a wurtzite Al0.67Sc0.33N(0001) film sandwiched between two Al(111) electrodes under short-circuit boundary conditions (8 cation planes thick, ordered alloy with zigzag chains of the rarer cation, fcc Al strained to fit the film, abrupt single-domain model, with 1/3 H added for each outermost cation at its top interface, polarized toward the top interface, planes counted from the interface that the polarization points away from) was studied in r2SCAN+rVV10 (remark: not checked against measurements; an electrode reconstructed), where its LDOS at EF (cation plane 1) equals 0.023 per eV per cation, its LDOS at EF (cation plane 2) equals 0.0031 per eV per cation, its LDOS at EF (cation plane 3) equals 0.00046 per eV per cation, its LDOS at EF (cation plane 4) equals 0.00010 per eV per cation, its LDOS at EF (cation plane 5) equals 0.00011 per eV per cation and its LDOS at EF (cation plane 6) equals 0.00058 per eV per cation.